Formula, System, Functional, Remark, Adsorption energy (negative if bound) [eV]
"acetylacetone (enol) adsorbed on dried amorphous SiO2, with strained, exposed Si and 1.4 free OH per nm²", 0.69 intact molecules per nm², r²SCAN+rVV10, "this method missed its lab check; one small patch, and a learned potential made the glass; the surface is metastable, as it has a lower form; at best metastable, as a reacted form is lower in r2SCAN+rVV10", -1.80